First-principles data

We ran rev-vdW-DF2 on decomposition of adsorbed RhH(CO)4 to adsorbed RhH(CO)3 and adsorbed CO on the Rh(111) surface (remark: the barrier may be far too high, as the path may not begin at the reactant's lowest pose; it probably has a faster way to split) and found that its TS Rh···C distance (bond cleavage) is 2.48 Å, its TS imaginary mode frequency with a frozen slab (absolute value) is 77 1/cm, its q_Bader(ads) at the TS is -0.56 e and its E_ZPE(TS) − E_ZPE(IS) is 0.06 eV. We ran rev-vdW-DF2 on the reaction Rh(Me-amd)(CO)* → Rh(Me-amd)* + CO* on Si-terminated MnP-type RhSi(011) (axes b < a < c) (Me-amd: N,N'-dimethylacetamidinate) and found that its TS Rh···C distance (bond cleavage) is 3.76 Å, its TS imaginary mode frequency with a frozen slab (absolute value) is 84 1/cm, its q_Bader(ads) at the TS is -1.21 e and its E_ZPE(TS) − E_ZPE(IS) is -0.03 eV. When decomposition of adsorbed Rh(CH3)Cl2 to adsorbed RhCl2 and adsorbed CH3 on Al/Rh-terminated RhAl(110) is calculated with rev-vdW-DF2, the TS Rh···C distance (bond cleavage) is 2.28 Å, the TS imaginary mode frequency with a frozen slab (absolute value) is 143 1/cm, the q_Bader(ads) at the TS is -1.58 e and the E_ZPE(TS) − E_ZPE(IS) is -0.06 eV.